At the scalar-relativistic r²SCAN level, an isolated neutral Xe–Lu atom pair (lowest-energy electronic solution found, interaction potential in units of the bare nucleus–nucleus Coulomb energy) (remark: not checked against measurements) shows a screening function φ(2.6 Å) of 5.65e-05, a screening function φ(2.8 Å) of 3.2e-05, a screening function φ(3 Å) of 1.82e-05, a screening function φ(3.25 Å) of 8.81e-06, a screening function φ(3.5 Å) of 3.88e-06 and a screening function φ(3.75 Å) of 1.19e-06.
At the scalar-relativistic r²SCAN level, an isolated neutral Pt–Au atom pair (lowest-energy electronic solution found, interaction potential in units of the bare nucleus–nucleus Coulomb energy) (remark: not checked against measurements; lacks spin-orbit coupling, which matters here) shows a screening function φ(2 Å) of 5.19e-06, a screening function φ(2.2 Å) of -4.92e-05 and a screening function φ(2.4 Å) of -6.88e-05.
According to scalar-relativistic r²SCAN, an isolated neutral Ga–Lu atom pair (lowest-energy electronic solution found, interaction potential in units of the bare nucleus–nucleus Coulomb energy) (remark: not checked against measurements) has a screening function φ(2.4 Å) of -0.000109.
According to scalar-relativistic r²SCAN, an isolated pair of neutral Mg and Cd atoms (lowest electronic state found, the interaction energy over the bare nuclei's repulsion) (remark: not checked against measurements) has a screening function φ(3 Å) of -1.61e-05.
At the scalar-relativistic r²SCAN level, an isolated neutral I–Tl atom pair (lowest-energy electronic solution found, interaction potential in units of the bare nucleus–nucleus Coulomb energy) (remark: not checked against measurements; lacks spin-orbit coupling, which matters here) shows a screening function φ(2 Å) of 0.000114, a screening function φ(2.2 Å) of -2.14e-05 and a screening function φ(2.4 Å) of -9.91e-05.
At the scalar-relativistic r²SCAN level, an isolated neutral Ar–Rh atom pair (lowest-energy electronic solution found, interaction potential in units of the bare nucleus–nucleus Coulomb energy) (remark: not checked against measurements) shows a screening function φ(0.25 Å) of 0.184, a screening function φ(0.3 Å) of 0.147, a screening function φ(0.35 Å) of 0.119, a screening function φ(0.4 Å) of 0.0941, a screening function φ(0.45 Å) of 0.0760 and a screening function φ(0.5 Å) of 0.0623.
According to scalar-relativistic r²SCAN, an isolated neutral Ge–Ag atom pair (lowest-energy electronic solution found, interaction potential in units of the bare nucleus–nucleus Coulomb energy) (remark: not checked against measurements) has a screening function φ(2.2 Å) of -0.000168.
At the scalar-relativistic r²SCAN level, an isolated neutral Ar–Sn atom pair (lowest-energy electronic solution found, interaction potential in units of the bare nucleus–nucleus Coulomb energy) (remark: not checked against measurements) shows a screening function φ(2 Å) of 0.000533, a screening function φ(2.2 Å) of 0.000263, a screening function φ(2.4 Å) of 0.000120, a screening function φ(2.6 Å) of 4.65e-05, a screening function φ(2.8 Å) of 1e-05 and a screening function φ(3 Å) of -6.29e-06.
According to scalar-relativistic r²SCAN, an isolated neutral Be–Ca atom pair (lowest-energy electronic solution found, interaction potential in units of the bare nucleus–nucleus Coulomb energy) (remark: not checked against measurements) has a screening function φ(2.2 Å) of 0.00121, a screening function φ(2.4 Å) of 0.000266, a screening function φ(2.6 Å) of -0.000147 and a screening function φ(2.8 Å) of -0.000568.
According to scalar-relativistic r²SCAN, an isolated neutral Ne–Nb atom pair (lowest-energy electronic solution found, interaction potential in units of the bare nucleus–nucleus Coulomb energy) (remark: not checked against measurements) has a screening function φ(0.2 Å) of 0.265, a screening function φ(0.25 Å) of 0.206, a screening function φ(0.3 Å) of 0.162, a screening function φ(0.35 Å) of 0.128, a screening function φ(0.4 Å) of 0.104 and a screening function φ(0.45 Å) of 0.0860.
According to scalar-relativistic r²SCAN, an isolated neutral C–La atom pair (lowest-energy electronic solution found, interaction potential in units of the bare nucleus–nucleus Coulomb energy) (remark: not checked against measurements; r2SCAN's free La atom has a configuration that isn't the lowest in CCSD(T)) has a screening function φ(0.8 Å) of 0.0240, a screening function φ(0.9 Å) of 0.0168, a screening function φ(1 Å) of 0.0113, a screening function φ(1.1 Å) of 0.00721, a screening function φ(1.2 Å) of 0.00423 and a screening function φ(1.3 Å) of 0.00212.
According to scalar-relativistic r²SCAN, an isolated neutral Hf–Ta atom pair (lowest-energy electronic solution found, interaction potential in units of the bare nucleus–nucleus Coulomb energy) (remark: not checked against measurements) has a screening function φ(0.9 Å) of 0.00514 and a screening function φ(1 Å) of 0.00336.